r²SCAN, from the optical spectrum gives RaBaCu4As4 (#99) an intraband plasma frequency of 4.25 eV.
r2SCAN predicts that LiSc3O4 (#221) has a square root of the Fermi-surface average of v_F² of 7.86 10⁵ m/s.